First-principles data

With r²SCAN+rVV10, we obtain for a Cl atom (bonded to Si of the surface) of reacted SiH3Cl (split into SiH3 (on Si) and Cl (on Si)) on p(2×2) asymmetric-dimer reconstruction of clean Si(100) (at a coverage of 0.85/nm²) (remark: other products may be lower) a bond length Cl-Si (to the surface) of 2.08 Å and a height above the adsorbate-free surface's top heavy atom of 1.6 Å. With r²SCAN+rVV10, we obtain for a Cl atom (bonded to Si, and to Al of the surface) of intact adsorbed SiCl4 on bare α-Al2O3(0001) (coverage 0.73 per nm²) (remark: at best metastable, as a reacted form is lower) a bond length Cl-Si of 2.09 Å, a bond length Cl-Al (to the surface) of 2.48 Å and a height above the adsorbate-free surface's top heavy atom of 2.7 Å.